{"compound": "Au2 Co1 Y8", "space_group": "C2/m", "method": "r2SCAN meta-GGA", "net spin moment [μ_B/atom]": 0.0}